Task: estimate the rev-vdW-DF2 result for CaSnCl₄ (C2/m) (+1.2% biaxial strain in the (100) plane).
Answer: strain energy 0.956 meV/atom and avg. in-plane stress (+ = tension) 0.553 GPa